First-principles data

r2SCAN+rVV10 predicts that the band of the O-H stretch of OH bonded to Si (the higher in wavenumber of 2 such; 2 modes per cell) at the reacting site after the step Hf-O-H* + HfCl4 → Hf-O-HfCl3* + HCl (earlier: HfCl4 binds at O-H and loses Cl as HCl, then H2O replaces the grafted group's Cl with OH, releasing HCl (three times)) on (101)-oriented alpha-cristobalite SiO2 with 4.9 Q3 Si-OH surface sites per nm² (1.6 nm² cell) (remark: such values missed their lab check in r2SCAN+rVV10; the product may have lower forms) has a harmonic vibrational frequency of the band's lowest mode of 3781 1/cm, a harmonic frequency ω of the band's highest-frequency mode of 3807 1/cm, a harmonic infrared absorption frequency for surface-normal polarisation of 3786 1/cm and a band position (harmonic, electric vector parallel to the surface) of 3795 1/cm.
DD-RSH-CAM predicts that a K-for-Ga substitution in ZnInGaO4 in #160 (remark: the host's gap may be too wide) has a charge-state transition level (0/1−) referenced to the VBM of 1.01 eV, a charge-state transition level (0/1−) under the CBM of 3.45 eV, a charge-state transition level (1−/2−) referenced to the VBM of 2.91 eV and a charge-state transition level (1−/2−) under the CBM of 1.55 eV.